First-principles data

formula & space group & case & method & remark & result & experiment \\
\hline
C & Fd-3m & - & LDA & - & calculated band gap 4.2 eV & band gap = 5.45 eV (diamond) \\
rhombohedral AlGaPSb & R3m & under biaxial strain of -2.25% in the (0001) plane, other dimensions fixed & rSCAN & doubtful & density of states within about 0.2 eV of the Fermi level 0.012 states/eV per atom & - \\
trigonal ordered AlSe0.75S0.25 & P3m1 & - & TPSS & - & mean electron effective mass 0.74 m_e & - \\
Nb2TiVO8 & Cm & -1.6% biaxial strain in the (001) plane & PBE & - & density of states within about 0.4 eV of the Fermi level 0.364 states/eV per atom; spin polarisation near the Fermi level 66.67 %; largest spin moment on one atom 1.614 μB & - \\
InFe2GaO6 & P-3m1 & +0.75% biaxial strain in the (10-10) plane & PBE & - & largest spin moment on one atom 3.580 μB; energy relative to the unstrained cell 0.590 meV/atom; mean in-plane stress, positive in tension 1.339 GPa & - \\
hexagonal CsF9K2Mn2 & P-62c & - & PBE+U & - & volume 18 Å³/atom & - \\
tetragonal MoNb & P4/mmm & in the unit cell of NbRh & PBEsol & - & resistivity times mean free path, ρλ (in the basal plane) 4.154 10⁻¹⁶ Ω m²; resistivity times mean free path, ρλ (along c) 4.799 10⁻¹⁶ Ω m² & - \\
tetragonal KO6TaTi2 & P4mm & - & PBE & not the ground state & lattice constant a 3.822 Å; lattice constant c 9.800 Å; density 4.775 g/cm³; mean distance to the nearest neighbour 1.991 Å; shortest distance from K to its first shell of neighbours 2.828 Å; longest distance from K to its first shell of neighbours 2.885 Å & - \\